## niobium pentoxide (Nb2O5) (Pmm2, No. 25), +1% biaxial strain in (010), no Poisson relaxation
PBEsol results
orientationally averaged effective hole mass (harmonic average): 1.901 m₀
mean biaxial stress (tension positive): 5.229 GPa